crystal; system; theory; remark; result
β-Si3N4(0001) with 6.0 NH2 and 6.0 NH per nm²; "surface N atom (bonded to 2 H and Si, and to Hf of the adsorbate; donating an H bond to N; level with the adsorbate-free surface's top heavy atom; one of 2 alike) beside the adsorbed product of the step Hf-N-H* + WF6 → Hf-N-WF5* + HF (earlier: HfCl4 binds at N-H and loses Cl as HCl, then NH3 replaces the grafted group's Cl with NH2, releasing HCl (three times)), coverage 0.67 per nm²"; HSE06 ΔSCF on r2SCAN+rVV10 geometries; "its lab check passed, but had no case like this; the product may have lower forms"; "binding energy Eb of the nitrogen 1s level with respect to the vacuum level of the surface without adsorbates (calibrated to one measured line) 402.66 eV; nitrogen 1s core-electron binding energy shift (ΔCEBE) from the same level in the substrate 2.23 eV"
OH-terminated α-cristobalite SiO2(101) bearing 4.9 single Si–OH groups per square nanometer; "N atom (in C4H14HfN3; bonded to 2 C and Hf; one of 2 alike) of the adsorbed product of the step O-Hf(C5H5)(NMe2)2* + NH3 → O-Hf(NH2)(NMe2)2* + CpH (earlier: HfCp(NMe2)3 binds at O-H and loses NMe2 as HNMe2), surface coverage 0.61 nm⁻²"; HSE06 ΔSCF on r2SCAN+rVV10 geometries; "its lab check passed, but had no case like this; the product may have lower forms"; binding energy Eb of the nitrogen 1s level with respect to the vacuum level of the surface without adsorbates (calibrated to one measured line) 403.07 eV
(0001) face of ruthenium with 25% of its hcp hollows filled by oxygen in a 2×2 superstructure; "N atom (in N2; bonded to N, and to Ru of the surface) of reacted N2O (split into N2 (on Ru) and O (on Ru)), surface coverage 0.99 nm⁻²"; r2SCAN ΔSCF on r2SCAN+rVV10 geometries; other products may be lower; N 1s binding energy (referenced to the Fermi level, calibrated to one measured line) 400.32 eV